triclinic MnZnAl4Te8 (P1, triclinic), neutral aluminum self-interstitial (Al_i), vs. pure elements, 28 atoms/cell by DFT (PBEsol) → E_f 1.6 eV
D024 ThPd3, neutral hydrogen in an interstitial position (H_i), 32-atom supercell, Pd-rich conditions by r2SCAN meta-GGA → E_f 0.2 eV
W2MoN3 (P-6m2), neutral N vacancy (next to 6 W), 24-atom cell, from the pure elements by DFT (PBEsol) → E_f 0.6 eV
orthorhombic Ga2AlN3 (Cmc21, orthorhombic), neutral antisite aluminum on the gallium sublattice (AlGa) (site 2 of 2), vs. pure elements, 24 atoms/cell by PET-OMAD-S (machine-learned potential) → E_f -1.7 eV
rhombohedral Ga5AlAs6 (R3, rhombohedral), neutral vacant aluminum site (VAl), vs. pure elements, 48 atoms/cell by r2SCAN meta-GGA (remark: doubtful: it includes the strain energy of another functional's geometry) → E_f 4.4 eV
monoclinic HfO2 (P21/c, monoclinic), neutral vacant oxygen site (VO) (4-fold site), 24-atom supercell, Hf-rich conditions by WC (remark: doubtful: it includes the strain energy of another functional's geometry) → E_f 1.0 eV
trigonal Cu2InAlO4 (P-3m1, trigonal), neutral vacant indium site (VIn), vs. pure elements, 32 atoms/cell by SevenNet-l3i5 (machine-learned potential) → E_f 5.0 eV
wurtzite MgTe (P63mc, hexagonal), neutral vacant magnesium site (VMg), 36-atom supercell, Te-rich conditions by PBE+D3(BJ) (remark: doubtful: it includes the strain energy of another functional's geometry) → E_f 2.6 eV
trigonal Ta3NbS7Se (P3m1, trigonal), neutral vacant sulfur site (VS) (site 6 of 7), vs. pure elements, 36 atoms/cell by r2SCAN+D3(BJ) → E_f 2.8 eV
orthorhombic Zr2CSi (Pmc21, orthorhombic), neutral antisite carbon on the silicon sublattice (CSi), vs. pure elements, 32 atoms/cell by SevenNet-l3i5 (machine-learned potential) → E_f 0.5 eV
trigonal WMoS3Se (P3m1, trigonal), neutral vacant sulfur site (VS) (site 6 of 6), vs. pure elements, 36 atoms/cell by PET-OMat-S+D3(BJ) (machine-learned potential) → E_f 3.7 eV
trigonal ordered ZnS0.75Se0.25 (P3m1, trigonal), neutral vacant sulfur site (VS) (site 3 of 3), vs. pure elements, 32 atoms/cell by r2SCAN meta-GGA → E_f 4.2 eV
orthorhombic ordered Sn0.5Si0.5O2 (Cmmm, orthorhombic), neutral vacant tin site (VSn), vs. pure elements, 24 atoms/cell by DFT (PBEsol) (remark: doubtful) → E_f 9.1 eV
trigonal CdHg2SeTe2 (P3m1, trigonal), neutral antisite selenium on the tellurium sublattice (SeTe) (next to 1 Cd and 3 Hg), vs. pure elements, 24 atoms/cell by SevenNet-0 (machine-learned potential) → E_f -0.1 eV
monoclinic CoNi2Si6 (C2/m, monoclinic), neutral vacant cobalt site (VCo), vs. pure elements, 36 atoms/cell by DFT (PBEsol) → E_f 3.4 eV
AlSb, neutral antisite aluminum on the antimony sublattice (AlSb) in a sheet, 36-atom supercell, Al-rich conditions by r2SCAN meta-GGA (remark: doubtful: it includes the strain energy of another functional's geometry) → E_f 0.4 eV
tetragonal LuBa2Cu3O6 (P4/mmm, tetragonal), neutral vacant copper site (VCu) (4-fold site), vs. pure elements, 48 atoms/cell by r2SCAN+rVV10 (remark: doubtful: it includes the strain energy of another functional's geometry) → E_f 1.2 eV
Mo2S3Te (P3m1), neutral S vacancy (site 3 of 3), 24-atom cell, from the pure elements by DFT-LDA (remark: doubtful: it includes the strain energy of another functional's geometry) → E_f 3.7 eV
orthorhombic PbFCl (Pmmn, orthorhombic), neutral fluorine self-interstitial (F_i), 24-atom supercell at -2% equibiaxial strain parallel to (100), pure elements as reservoirs by r2SCAN+rVV10 (remark: doubtful: it includes the strain energy of another functional's geometry) → E_f 0.2 eV
hexagonal CaAuAs (P63/mmc, hexagonal), neutral vacant arsenic site (VAs), vs. pure elements, 24 atoms/cell by SCAN (remark: doubtful: it includes the strain energy of another functional's geometry) → E_f 2.7 eV
cubic Be4NiSi (F-43m, cubic), neutral antisite nickel on the beryllium sublattice (NiBe), vs. pure elements, 24 atoms/cell by DFT (PBEsol) → E_f -1.6 eV
trigonal SnGe3Si8 (P3m1, trigonal), neutral lithium in an interstitial position (Li_i), vs. pure elements, 36 atoms/cell by r2SCAN meta-GGA (remark: doubtful: it includes the strain energy of another functional's geometry) → E_f 0.4 eV
2H-WS2, neutral antisite tungsten on the sulfur sublattice (WS), 24-atom supercell, W-rich conditions by MACE-MPA-0 (machine-learned potential) (remark: doubtful: it includes the strain energy of another functional's geometry) → E_f 4.2 eV
Mg2TiSiO6 (R3), neutral Mg-on-Ti antisite, 40-atom cell, from the pure elements by MACE-MPA-0 (machine-learned potential) → E_f 5.3 eV